r2SCAN meta-GGA run on MnRuAs [P-62m] finished: density = 8.66 g/cm3, formation energy ΔEcp relative to the most competing phases = -83 meV/atom, cohesive energy Ec = 4.52 eV per atom, density of states at the Fermi level = 0.20 per eV per atom
r2SCAN meta-GGA run on lithium calcium germanate [I-42m, tetragonal] finished: density = 3.66 g/cm3, formation energy ΔEcp relative to the most competing phases = -15 meV/atom, cohesive energy Ec = 5.01 eV per atom
r2SCAN meta-GGA run on Tb2Cu2In [P4/mbm, tetragonal] finished: density = 8.82 g/cm3, formation energy ΔEcp relative to the most competing phases = -28 meV/atom, density of states at the Fermi level = 0.69 per eV per atom
DFT (PBE) run on BaAu [P-6m2] finished: density = 7.33 g/cm3, formation energy ΔEcp relative to the most competing phases = 126 meV/atom, cohesive energy Ec = 3.08 eV per atom, density of states at the Fermi level = 1.39 per eV per atom
r²SCAN+rVV10 run on TaReO6 [Cm] finished: density = 7.09 g/cm3, formation energy ΔEcp relative to the most competing phases = 26 meV/atom, cohesive energy Ec = 6.45 eV per atom
r2SCAN meta-GGA run on CuNbMoS4 [Pmm2, orthorhombic] finished: density = 4.67 g/cm3, cohesive energy Ec = 4.89 eV per atom
optB86b-vdW run on thallium hexafluoroantimonate [R-3, rhombohedral] finished: density = 5.60 g/cm3, formation energy ΔEcp relative to the most competing phases = -159 meV/atom
r2SCAN meta-GGA run on Ac2SbO2 [Cmce, orthorhombic] finished: density = 7.78 g/cm3, formation energy ΔEcp relative to the most competing phases = -54 meV/atom, cohesive energy Ec = 5.98 eV per atom
r2SCAN meta-GGA run on CaHfO3 [Cmcm] finished: density = 7.12 g/cm3, formation energy ΔEcp relative to the most competing phases = 65 meV/atom, cohesive energy Ec = 6.98 eV per atom
r2SCAN meta-GGA run on YMgSi [I4/mmm, tetragonal] finished: density = 3.59 g/cm3, cohesive energy Ec = 4.13 eV per atom, density of states at the Fermi level = 0.343 per eV per atom
r2SCAN meta-GGA run on YPd2Ga3 [P6/mmm] finished: density = 8.19 g/cm3, formation energy ΔEcp relative to the most competing phases = 7 meV/atom, cohesive energy Ec = 4.26 eV per atom, density of states at the Fermi level = 0.32 per eV per atom
vdW-DF-cx run on RbKI [R3m] finished: density = 2.32 g/cm3, density of states at the Fermi level = 0.342 per eV per atom